First-principles data

- an O vacancy with added Se near the interface of amorphous Al2O3 on amorphous InGaZnO4, 0.2 Å into the amorphous InGaZnO4 from interface 1: DFT-HSE06 (remark: one site in one model; a lower structure may be missing; the passivant doesn't stay bonded at the defect; includes a wider rearrangement of the stack; its depth differs with its charge; not checked against measurements) Se binding energy with EF at midgap of a-InGaZnO4 (free-atom reference, positive = bound) 3.25 eV
- wet-etch step in which aqueous F⁻ breaks the Si-O bond of the SiO2 cluster model Si(OSiH3)(OH)2-OSiH3, microsolvated by 6 extra waters, 1 mol/L etchant, associative route: ωB97M-V/SMD//B3LYP-D4 (remark: this method missed its lab check) ΔG‡ component at 25 °C from the electronic energy in vacuum -88.6 kJ/mol, continuum solvation contribution to the Gibbs energy of activation at 25 °C 72.8 kJ/mol, zero-point energy contribution to the Gibbs free energy of activation at 25 °C 11.9 kJ/mol, thermal enthalpy correction to ΔG‡ (excluding ZPE) at 25 °C -4.9 kJ/mol, entropic contribution (−TΔS‡) to the Gibbs free energy of activation at 25 °C 67.6 kJ/mol
- gas-phase dissociative ionization e⁻ + WO2(OtBu)2 → WO(OtBu)2 + O⁺ + 2 e⁻: B2GP-PLYP-D3(BJ)//ωB97X-D3(BJ) (remark: not checked against measurements) Eth (thermochemical, 0 K) 20.76 eV
- m-hafnium dioxide, (Nb(Hf) + N(O)) complex, charge -1, spin 1/2, on the O site with 4 Hf at a mean 2.20 Å, about C1 symmetry, nucleus: O with 2 Hf at 2.03 to 2.12 Å and 1 Nb at 2.10 Å, 2.1 Å from the atom with the most spin: DFT-HSE06 ¹⁷O isotropic hyperfine coupling constant 3.76 MHz, anisotropic part b of the ¹⁷O hyperfine interaction (A∥ = a_iso + 2b) -2.94 MHz, spin density integrated over the atom's Voronoi cell 0.030 electrons, PAW-sphere p spin population of the atom 0.004 electrons
- α-quartz SiO2 (space group P3221), vacancy of O next to interstitial H, net spin 1 μB at charge 0 and 0 μB at charge -1, in a metastable form at charge 0: DD-r2SCAN (remark: one charge is never the lowest (negative U)) (0/−1) acceptor level above the valence band 7.10 eV, (0/−1) acceptor level below the conduction band 3.48 eV
- Mg_i in amorphous ZrO2, EF halfway between the valence and conduction band edges: r2SCAN+rVV10 on r2SCAN geometries (remark: not checked against measurements; a learned potential made the glass) preferred charge state 2 e
- isolated Au adatom at the B-type step (triangular microfacet) on Pd(111): transition-state theory on RPBE with PBEsol's prefactor (remark: the same calculation in r2SCAN+rVV10 missed its lab check on barriers; the slab's magnetism may be an artefact) single-path rate of terrace migration by hopping at 25 °C 2.2e+10 s⁻¹, single-path rate of terrace migration by hopping at 100 °C 5e+10 s⁻¹
- an interstitial N2 molecule in amorphous In2O3: DFT-r2SCAN (remark: a learned potential made the glass; not checked against measurements; a lower hop is often missed; one hop doesn't show how mobile it is; the sites that gave a value needn't be typical) std. dev. among sites neighboring voids of the lowest single-hop Ea for N2 migration (charge 0) 0.53 eV